Simulation summary

initially bare Si(100), with buckled dimers (p(2×2)), after adsorbing 10.2 Br per nm², reaction 1/2 Br2(g) → Br(surface), 1.18 nm² cell | RPBE//r²SCAN+rVV10 (remark: r2SCAN+rVV10 missed its lab check on metals; a rebuilt layer, which a real surface needn't reach) | mean reaction energy between zero coverage and this coverage: -1.36 eV | mean ΔE_rxn from 8.5 nm⁻² up to this coverage: -0.81 eV
zinc-blende AlAs [F-43m], hydrogen hopping between interstitial positions, path: the lowest for long-range travel, charge -1 | HSE06 (remark: not checked against measurements) | lowest principal component of the activation elastic dipole tensor, transition state minus the orientation average of the ground state (positive if the crystal expands): -4.3 eV | middle eigenvalue of ΔP = P_saddle − ⟨P_ground state⟩, with ⟨ ⟩ the average over orientations (positive for lattice expansion): -3.5 eV | largest eigenvalue of ΔPij = Pij(saddle) − ⟨Pij(ground state)⟩ averaged over orientations (positive for lattice expansion): 10.9 eV